Calculated properties

Within GGA-PBE, Y3Te4 (space group R-3m) is found to have a formation energy of -1.4 eV per atom.

Within r²SCAN, La3Pt3As2P (space group P-3m1) is found to have a formation energy of -1.5 eV per atom.

NaBaAs (space group P63/mmc) was studied in HSEsol, where its formation energy equals -1.0 eV per atom.

Within HSE, TlAuI2 (space group C2/m) is found to have a formation energy of -0.4 eV per atom.

Within r²SCAN, fluorite-type copper dialuminide is found to have a formation energy of -0.2 eV per atom. In experiments on CuAl2 (I4/mcm), the formation enthalpy is -9.75 kcal/mol (298 K).

Within HSE06+D3, alpha-copper indium selenide is found to have a formation energy of -0.5 eV per atom. As measured, it has a formation enthalpy of -200 kJ/mol.

Pb2(BF4)F3 (space group Fdd2) (spin polarization neglected) was studied in GGA-PBE, where its formation energy equals -2.6 eV per atom.

LiPbIrF6 (space group P312) was studied in r²SCAN, where its formation energy equals -2.3 eV per atom.